{"formula": "monoclinic HfO2", "sg": "P2_1/c", "case": "H_i–F_O center, charge +1, spin 1/2, on the O site with 3 Hf at a mean 2.08 Å, about C1 symmetry, nucleus: Hf with 7 O at 2.03 to 2.29 Å, 3.53 Å from the atom with the most spin", "xc": "r2SCAN on HSE06 geometries", "remark": "hardly checked against measurements for such a metal; this charge is never the stable one; the orbital term is left out, and may be large; the isotropic part lacks core polarization", "isotropic hyperfine coupling constant of ¹⁷⁷Hf [MHz]": 11.7, "¹⁷⁷Hf anisotropic hyperfine parameter b (A∥ = a + 2b) [MHz]": -0.40}